DFT results

formula, system, method, remark, result
bare (-111) surface of monoclinic HfO2, "surface O atom (bonded to 2 Hf, and to Si of the adsorbate; 0.1 Å above the adsorbate-free surface's top heavy atom) beside reacted SiMe3(NHSiMe3) (split into C3H9Si (on O) and C3H10NSi (on Hf)), adsorbed at an areal density of 0.76/nm²", r2SCAN ΔSCF on r2SCAN+rVV10 geometries, "its lab check passed, but had no case like this; other products may be lower", "core-level O 1s binding energy (from the vacuum level of the adsorbate-free surface, calibrated to one measured line) 536.25 eV; core-level O 1s binding-energy shift (relative to the substrate's own line) 0.76 eV; initial-state part of the O 1s shift (relative to the substrate's own line) 0.13 eV; final-state (screening) part of the O 1s shift (relative to the substrate's own line) 0.63 eV"
a-Al2O3 functionalized with OH at 7.2 groups/nm², "surface O atom (bonded to H and 2 Al; donating an H bond to O; 2.5 Å below the adsorbate-free surface's top heavy atom) beside intact adsorbed SiF2, adsorbed at an areal density of 0.90/nm²", PBEsol ΔSCF on r2SCAN+rVV10 geometries, "its lab check passed, but had no case like this; one small patch, and a learned potential made the glass; the surface is metastable, as it has a lower form; a bond of the surface opens", "core-level O 1s binding energy (from the vacuum level of the adsorbate-free surface, calibrated to one measured line) 537.97 eV; core-level O 1s binding-energy shift (relative to the substrate's own line) 1.93 eV"
a-SiO2 functionalized with OH at 4.1 groups/nm², "O atom (in CO2; bonded to C) of reacted CO2 (inserted into a surface Si-O bond), adsorbed at an areal density of 0.69/nm²", HSE06 ΔSCF on r2SCAN+rVV10 geometries, "its lab check passed, but had no case like this; one small patch, and a learned potential made the glass; the surface is metastable, as it has a lower form; other products may be lower", "core-level O 1s binding energy (from the vacuum level of the adsorbate-free surface, calibrated to one measured line) 538.42 eV; core-level O 1s binding-energy shift (relative to the substrate's own line) 0.25 eV"